| crystal | symmetry | system | functional | result |
|---|---|---|---|---|
| InGa3P3As | Amm2 | +1% uniaxial strain along [001] | MACE-MPA-0+D3(BJ) (machine-learned potential) | strain-induced change in total energy 0.509 meV/atom; uniaxial stress σ (positive in tension) 0.725 GPa |
| purple plague (gold dialuminide) | - | -1% biaxial strain in the (111) plane | EAM (force field) | strain-induced change in total energy -3.689 meV/atom; mean biaxial stress (tension positive) 2.137 GPa |
| tetragonal barium lead oxide | I4/mcm | +2% biaxial strain in the (100) plane, other dimensions held | MACE-MPA-0 (machine-learned potential) | strain-induced change in total energy 8.970 meV/atom; mean biaxial stress (tension positive) 4.144 GPa |
| Al2SrTe4 | P4/nbm | -3% biaxial strain in the (110) plane, other dimensions held | DFT (r2SCAN) | strain-induced change in total energy 15.17 meV/atom; mean biaxial stress (tension positive) -2.587 GPa |
| Al2NP | Cm | -1% uniaxial strain along [100] | DFT (PBEsol) | strain-induced change in total energy 0.954 meV/atom; uniaxial stress σ (positive in tension) -2.058 GPa |
| ordered chalcopyrite zinc tin diphosphide | - | -1.5% uniaxial strain along [110] | PET-OMat-S (machine-learned potential) | strain-induced change in total energy 1.751 meV/atom; uniaxial stress σ (positive in tension) -1.606 GPa |
| ordered InGa0.5Al0.5O3 | P-6m2 | +2.4% biaxial strain in the (0001) plane | PET-OMAD-S (machine-learned potential) | strain-induced change in total energy 11.79 meV/atom; mean biaxial stress (tension positive) 6.668 GPa |
| GeLi2MgTe4 | I-4 | +1% biaxial strain in the (001) plane | CHGNet 0.3.0 (machine-learned potential) | strain-induced change in total energy 0.203 meV/atom; mean biaxial stress (tension positive) 0.099 GPa |
| Ga3AlP2As2 | P3m1 | +0.8% uniaxial strain along [1-100] | DFT (PBEsol) | strain-induced change in total energy 0.526 meV/atom; uniaxial stress σ (positive in tension) 0.984 GPa |
| ordered Hg0.25Zn0.5Cd0.25S0.25Se0.75 | Cm | +1.5% biaxial strain in the (001) plane, other dimensions held | BEEF-vdW | strain-induced change in total energy 3.417 meV/atom; mean biaxial stress (tension positive) 1.504 GPa |
| pyrite-type GeN2 | Pa-3 | +1% biaxial strain in the (001) plane | r2SCAN+D3(BJ) | strain-induced change in total energy 3.269 meV/atom; mean biaxial stress (tension positive) 6.037 GPa |
| zinc-blende InP | F-43m | -0.75% biaxial strain in the (110) plane | PET-MAD-S 1.6 (machine-learned potential) | strain-induced change in total energy 1.110 meV/atom; mean biaxial stress (tension positive) -0.927 GPa |
| tetragonal scheelite bismuth vanadium tetraoxide | - | -1% uniaxial strain along [001] | DFT (PBEsol) | strain-induced change in total energy 0.487 meV/atom; uniaxial stress σ (positive in tension) -1.254 GPa |
| ordered In0.75Ga0.25Te0.25S0.75 | Pm | +1.5% biaxial strain in the (001) plane, other dimensions held | PET-MAD-S 1.6 (machine-learned potential) | strain-induced change in total energy 1.956 meV/atom; mean biaxial stress (tension positive) 0.769 GPa |
| LiBiOSe | P4/nmm | -2.25% biaxial strain in the (001) plane, other dimensions held | SevenNet-l3i5+D3(BJ) (machine-learned potential) | strain-induced change in total energy 11.98 meV/atom; mean biaxial stress (tension positive) -5.125 GPa |
| CdS | R3m | +2.25% biaxial strain in the (0001) plane, other dimensions held | DFT (r2SCAN) | strain-induced change in total energy 10.53 meV/atom; mean biaxial stress (tension positive) 2.816 GPa |
| ordered K0.5Na0.5NbO3 | Pm | -2.25% biaxial strain in the (001) plane, other dimensions held | DFT (r2SCAN) | strain-induced change in total energy 15.42 meV/atom; mean biaxial stress (tension positive) -9.218 GPa |
| CGeSi8 | R3m | +1% biaxial strain in the (10-10) plane | PET-OMat-S (machine-learned potential) | strain-induced change in total energy 2.167 meV/atom; mean biaxial stress (tension positive) 1.890 GPa |
| delafossite copper aluminum dioxide | R-3m | +2% uniaxial strain along [0001] | PET-OMat-S (machine-learned potential) | strain-induced change in total energy 6.093 meV/atom; uniaxial stress σ (positive in tension) 9.431 GPa |
| AgCuIn2Se4 | I-4 | +3% shear strain between [001] and [100] | DFT (r2SCAN) | strain-induced change in total energy 1.850 meV/atom; stress in shear 0.756 GPa |
| In2GaP3 | I-4m2 | -2.25% biaxial strain in the (001) plane, other dimensions held | DFT-LDA | strain-induced change in total energy 13.94 meV/atom; mean biaxial stress (tension positive) -4.294 GPa |
| Cs2Sn2Cl5I | Amm2 | +2% biaxial strain in the (001) plane, other dimensions held | mBEEF | strain-induced change in total energy 4.001 meV/atom; mean biaxial stress (tension positive) 0.844 GPa |
| hexagonal barium dibromide | - | +3% uniaxial strain along [1-100], other dimensions held | PET-OMat-S+D3(BJ) (machine-learned potential) | strain-induced change in total energy 4.164 meV/atom; uniaxial stress σ (positive in tension) 1.261 GPa |
| cubic aluminium antimonide | - | +2% uniaxial strain along [110], other dimensions held | PET-MAD-S 1.6 (machine-learned potential) | strain-induced change in total energy 3.226 meV/atom; uniaxial stress σ (positive in tension) 1.764 GPa |